First-principles data

formula & theory & remark & electron barrier [eV] & hole barrier [eV] \\
\hline
TiAl(110)/monoclinic Al$_{2}$O$_{3}$(100) stack & r2SCAN+rVV10 with HSE06 band edges & this method failed a lab check: a barrier's change between two metals on one substrate & 1.63 & 5.01 \\
ZrMo$_{2}$(111)/ZrCl$_{2}$(0001) stack & r2SCAN+rVV10 with HSE06 band edges & this method failed a lab check: a barrier's change between two metals on one substrate & 0.54 & 0.83 \\